DFT results

Q: What does ωB97M(2) with measured sublimation enthalpies give for the reaction 2/3 Al(CH3)3(g) + MoO2Cl2(g) → Mo(s) + 2/3 AlCl3(g) + 2 CO(g) + 3 H2(g) (remark: the same calculation in ωB97M-V missed its lab check)?
A: The heat of reaction at 298 K (ΔH) is 0.93 eV.

Q: What does ωB97M(2) with measured sublimation enthalpies give for the reaction Ru(C6H6)(tmm)(g) + 2 (CH3)3CNH2(g) → Ru(s) + 8 C2H4(g) + 2 HCN(g) (tmm: trimethylenemethane) (remark: the same calculation in ωB97M-V missed its lab check)?
A: The heat of reaction at 298 K (ΔH) is 7.38 eV.

Task: estimate the CCSD(T) with measured sublimation enthalpies and rev-vdW-DF2's formation energy of the solid result for the gas-to-solid reaction forming one IrAl(s) from IrF$_6$(g) and 8 Al(CH$_3$)$_2$Cl(g), with 4 Al(CH$_3$)Cl$_2$(g), 3 Al(CH$_3$)F$_2$(g) and 9 CH$_3$(g) as by-products.
Answer: heat of reaction at 298 K (ΔH) -2.31 eV

Task: estimate the CCSD(T) with measured sublimation enthalpies result for the reaction Rh(cod)Cp(g) + 26 HCOOH(g) → Rh(s) + 39 CO(g) + 43/2 H2(g) + 13 H2O(g) (cod: 1,5-cyclooctadiene).
Answer: heat of reaction at 298 K (ΔH) 21.42 eV

Task: estimate the ωB97M(2) with measured sublimation enthalpies and rev-vdW-DF2's formation energy of the solid result for the reaction 6 AlH3(N(CH3)3)(g) + 1/2 [ScBr3]2(g) → Al3Sc(s) + 3 AlBr(g) + 6 N(CH3)3(g) + 9 H2(g) (remark: the same calculation in ωB97M-V missed its lab check).
Answer: heat of reaction at 298 K (ΔH) 5.44 eV

Task: estimate the ωB97M(2) with measured sublimation enthalpies result for the reaction WF6(g) + 3/2 SiH2I2(g) → W(s) + 3/2 SiF4(g) + 3 HI(g) (remark: the same calculation in ωB97M-V missed its lab check).
Answer: heat of reaction at 298 K (ΔH) -3.84 eV

Task: estimate the ωB97M-V with measured sublimation enthalpies and rev-vdW-DF2's formation energy of the solid result for the reaction MoCl$_4$(gas) + 6 SiH$_2$Cl$_2$(gas) ⟶ MoSi$_2$(solid) + 4 SiCl$_4$(gas) + 6 H$_2$(gas) (remark: this method missed its lab check).
Answer: heat of reaction at 298 K (ΔH) -5.53 eV

Task: estimate the ωB97M-V with measured sublimation enthalpies and rev-vdW-DF2's formation energy of the solid result for the reaction 1/2 [RhCl(CO)2]2(g) + 1/2 [AlCl3]2(g) + 2 H2(g) → RhAl(s) + 2 CO(g) + 4 HCl(g) (remark: this method missed its lab check).
Answer: heat of reaction at 298 K (ΔH) 2.22 eV

Task: estimate the ωB97M(2) with measured sublimation enthalpies result for the reaction IrCp(CO)2(g) + 5/4 NH3(g) → Ir(s) + 3/4 CpH(g) + 5/4 HCN(g) + 2 CO(g) + 3/2 H2(g) (remark: the same calculation in ωB97M-V missed its lab check).
Answer: heat of reaction at 298 K (ΔH) 3.58 eV

Q: What does ωB97M(2) with measured sublimation enthalpies and rev-vdW-DF2's formation energy of the solid give for the reaction Ti(CH3CH(CH3)O)4(g) + 3 Al(CH3)3(g) → Al3Ti(s) + 4 CH3C(CH3)O(g) + 3 CH3CCH(g) + 19/2 H2(g) (remark: the same calculation in ωB97M-V missed its lab check)?
A: The heat of reaction at 298 K (ΔH) is 12.87 eV.

Q: What does CCSD(T) with measured sublimation enthalpies and rev-vdW-DF2's formation energy of the solid give for the reaction Ti(CH3)Cl3(g) + 21/2 SiH2Cl2(g) → TiSi2(s) + SiCl3CH3(g) + 6 SiHCl3(g) + 3/2 SiCl2(g) + 15/2 H2(g)?
A: The heat of reaction at 298 K (ΔH) is 0.00 eV.

Task: estimate the ωB97M(2) with measured sublimation enthalpies and rev-vdW-DF2's formation energy of the solid result for the reaction Ni(iPr-amd)2(g) + 2 SiH3CH3(g) → NiSi2(s) + 2 CH3CH(CH3)NCCH2(g) + 2 CH3CN(g) + 2 C2H2(g) + 9 H2(g) (iPr-amd: N,N'-diisopropylacetamidinate) (remark: the same calculation in ωB97M-V missed its lab check).
Answer: heat of reaction at 298 K (ΔH) 10.02 eV